Calculations on Bi2 O7 Te2 (C2/m, #12) (+2% uniaxial strain along [100], other dimensions held) with r²SCAN yield a lowest q = 0 optical phonon frequency ν_opt (minus sign if imaginary) of -55.41 cm^-1, an average electronic part of the relative permittivity of 4.668 and an orientationally averaged refractive index in the long-wavelength limit of 2.160.
Calculations on Co1 Ru2 Ta1 (P4/mmm, #123) with PBEsol yield a volume of 13.5 Å³/atom.
With r²SCAN, we obtain for H6 Mn1 Na3 (R-3, #148) a lowest q = 0 optical phonon frequency ν_opt (minus sign if imaginary) of -46.48 cm^-1.
With PBEsol, we obtain for monoclinic AlNbO₄ (C2/m, #12) a lowest q = 0 optical phonon frequency ν_opt (minus sign if imaginary) of 120.1 cm^-1, an average electronic part of the relative permittivity of 4.192 and an orientationally averaged refractive index in the long-wavelength limit of 2.047.